{"formula": "FeAl", "sg": "Imma", "case": "+1% biaxial strain in the (001) plane", "xc": "HSE06", "remark": "doubtful: it relaxed to a cell whose proportions differ from the given one's by over 8%", "softest optical mode frequency at q = 0 (negative if unstable) [cm^-1]": 158.2}
{"formula": "Sc3MoRu4", "sg": "P4/mmm", "xc": "PBEsol", "softest optical mode frequency at q = 0 (negative if unstable) [cm^-1]": 74.35}
{"formula": "CoCu2In2", "sg": "P3m1", "case": "on the lattice of CoAu2In2", "xc": "PET-OMat-S (machine-learned potential)", "softest optical mode frequency at q = 0 (negative if unstable) [cm^-1]": 59.11}
{"formula": "Cu1 Pb1 Rh2", "sg": "Fm-3m, cubic", "xc": "HSE06", "softest optical mode frequency at q = 0 (negative if unstable) [cm^-1]": 160.4}
{"formula": "K4Be4AsP3", "sg": "Imm2", "xc": "HSE12", "softest optical mode frequency at q = 0 (negative if unstable) [cm^-1]": 80.25}
{"formula": "Ca2 N4 Sn1 Zr1", "sg": "P2/m, monoclinic", "case": "under 4 GPa", "xc": "HSE06", "softest optical mode frequency at q = 0 (negative if unstable) [cm^-1]": 108.4}
{"formula": "Mg1 Pd1 Zn1 Zr1", "sg": "F-43m, cubic", "xc": "PBEsol", "softest optical mode frequency at q = 0 (negative if unstable) [cm^-1]": 107.2, "e-ph coupling constant": 0.335, "electron mean free path (EMFP) at 300 K [nm]": 6.329}
{"formula": "B2 RhAl", "sg": "Pm-3m", "case": "-3% biaxial strain in the (110) plane", "xc": "PBEsol", "softest optical mode frequency at q = 0 (negative if unstable) [cm^-1]": 271.7}